DFT results

## Al₂GeSiO₇ (Cm), -1.5% (001) biaxial strain
PBEsol results
unit-cell parameter a: 6.256 Å
b lattice parameter: 7.720 Å
c-axis lattice parameter: 4.967 Å
ρ_calc: 3.905 g/cc
⟨d_NN⟩: 1.703 Å
d_min(Si–first shell): 1.590 Å